Crystal; expt.; Functional; Remark; Result
film of Ni (111) on MgO (110); Ni on MgO: work of adhesion 0.788 J/m² (liquid metal, sessile drop); r2SCAN+rVV10; this method failed a lab check: a work of adhesion's change between two substrates; "W_sep 1.96 J m⁻²; work of adhesion (capped at twice the metal surface energy) 1.96 J m⁻²; angle of contact 102 °"
trigonal La2O3 (0001) on tetragonal AgGaSe2 (110); -; r2SCAN+rVV10; -; "W_sep 0.69 J m⁻²; minimum interfacial distance 1.87 angstrom; interface dipole (ID) -1.03 eV"
R-3c Ti2O3(0001) on I-42d CuBS2(103); -; r2SCAN+rVV10; this method failed a lab check: work of separation; W_sep 1.67 J m⁻²
hexagonal Pd2Si (11-21) on tetragonal FePt (101); -; r2SCAN+rVV10; -; "W_sep 3.34 J m⁻²; minimum interfacial distance 2.34 angstrom; contact potential difference V_CPD 0.28 eV"